DFT results

DFT-HSE06 run on AuAsO4 (space group I-4, tetragonal) finished: cell parameter a = 6.042 Å, lattice constant c = 4.563 Å, theoretical density = 6.697 g/cc, mean NN distance = 1.750 Å, mean interatomic distance between arsenic and its 4 nearest neighbouring atoms = 1.704 Å